DFT results

[LAK] Heusler MnCo2Si (space group Fm-3m), -1% biaxial strain in the (001) plane: magnetic moment = 1.25 μB per atom; vs measured: unstrained MnCo2Si (Fm-3m): saturation moment per atom = 1.27 μB (ground state)
[r²SCAN] orthorhombic Hf3VN4 (space group Pmmm, orthorhombic), fixed Hf3TiN4 cell: magnetic moment = 0.27 μB per atom